DFT results

At the r2SCAN meta-GGA level, an O atom (bonded to 1 In, 1 Ga and 1 Zn; 3.11 Å from the defect) at an O vacancy holding one H (charge -1; as H on metal; the missing O was bonded to 2 Ga and 1 Zn; nearest metals Ga at 1.8 Å, Ga at 1.9 Å, Zn at 2.4 Å, Zn at 3.1 Å and Zn at 3.3 Å) in amorphous InGaZnO4 of low density (5.24 g/cm³) (remark: such values missed their lab check; a learned potential made the glass; metals trap two of the electrons, and in HSE06 such forms are almost never as stable as charge +1) shows a quadrupole coupling C_Q of ¹⁷O of 5.11 MHz and a field-gradient asymmetry η of 0.62.